Simulation summary

## lead iridium oxide PbIr2O6 in P-31m
r2SCAN+DMFT at 600 K with no U on the anions results
ratio of DMFT to DFT optical spectral weight up to 0.5 eV: 103 %
visible light transmittance of a 10 nm film (DMFT): 69.2 %
solar absorptivity of the planar metal surface from dynamical mean-field theory: 63 %
optical absorption coefficient α at λ = 633 nm (DMFT): 22.9 per μm
R(633 nm) from DMFT: 22 %
theoretical paramagnetic-state gap in the dynamical mean-field theory calculation of optical properties: 0.0 eV

## alpha-TiO
r2SCAN+DMFT at 600 K with no U on the anions results
ratio of DMFT to DFT optical spectral weight up to 0.5 eV: 107 %
visible light transmittance of a 10 nm metal film (DMFT): 45 %
α_sol (flat surface, DMFT): 45 %
optical absorption coefficient α at λ = 5000 nm (DMFT): 13.3 per μm
R(5000 nm) from DMFT: 67 %
theoretical paramagnetic-state gap in the dynamical mean-field theory calculation of optical properties: 0.0 eV

## aluminum titanium vanadium nitride AlTi2V2N3 in P63/mmc
r2SCAN+DMFT at 600 K with no U on the anions results
ratio of DMFT to DFT optical spectral weight up to 0.5 eV: 80 %
visible light transmittance of a 10 nm metal film (DMFT): 21 %
α_sol (flat surface, DMFT): 42.9 %
optical absorption coefficient α at λ = 5000 nm (DMFT): 20.7 per μm
R(5000 nm) from DMFT: 80 %
theoretical paramagnetic-state gap in the dynamical mean-field theory calculation of optical properties: 0.0 eV

## titanium niobium nitride Ti3NbN4 in Pm-3m
r2SCAN+DMFT at 600 K with no U on the anions results
ratio of DMFT to DFT optical spectral weight up to 0.5 eV: 90 %
visible light transmittance of a 10 nm metal film (DMFT): 61 %
α_sol (flat surface, DMFT): 20.3 %
optical absorption coefficient α at λ = 5000 nm (DMFT): 78.0 per μm
R(5000 nm) from DMFT: 97 %
theoretical paramagnetic-state gap in the dynamical mean-field theory calculation of optical properties: 0.0 eV